Calculated properties

1. TbCo8As2P3 in Pmmn: GGA-PBE cell length a 3.579 Å, lattice parameter b 10.53 Å, lattice parameter c 9.461 Å
2. Pb2RuNbO6 in P4/mmm, -2% biaxial strain in the (001) plane: GGA-PBE cell length a 3.972 Å, lattice parameter c 8.125 Å, ρ 9.124 g/cc, mean nearest-neighbor separation 2.130 Å, shortest O–neighbor distance in the first coordination shell 1.986 Å, d_max from O to its first coordination shell 2.064 Å
3. Ag1 F2 Li1 in R-3m, -2% strain applied along the [1-100] axis: GGA-PBE cell length a 3.003 Å, lattice parameter c 18.92 Å, ρ 5.080 g/cc, mean nearest-neighbor separation 2.039 Å, shortest F–neighbor distance in the first coordination shell 2.026 Å, d_max from F to its first coordination shell 2.079 Å
4. Al2 B1 N3 in P6_3mc, at 12 GPa: r²SCAN cell length a 2.901 Å, lattice parameter c 14.11 Å, ρ 3.449 g/cc, mean nearest-neighbor separation 1.695 Å, shortest N–neighbor distance in the first coordination shell 1.503 Å, d_max from N to its first coordination shell 1.863 Å
5. Mg1 O3 Zn2 in P3m1: GGA-PBEsol cell length a 3.231 Å, lattice parameter c 7.867 Å, ρ 4.742 g/cc, mean nearest-neighbor separation 1.970 Å, shortest Mg–neighbor distance in the first coordination shell 1.964 Å, d_max from Mg to its first coordination shell 1.977 Å
6. SrCaHf2O6 in I-42m: r²SCAN cell length a 5.663 Å, lattice parameter c 8.228 Å, ρ 7.308 g/cc, mean nearest-neighbor separation 2.159 Å
7. Ge2 Sc2 Te5 in P-3m1: rev-vdW-DF2 cell length a 4.169 Å, lattice parameter c 17.05 Å, ρ 5.649 g/cc, mean nearest-neighbor separation 2.915 Å
8. Bi1 Sb1 Te1 in P3m1: PBE+D3(BJ) cell length a 4.377 Å, lattice parameter c 17.51 Å, ρ 7.859 g/cc, mean nearest-neighbor separation 3.034 Å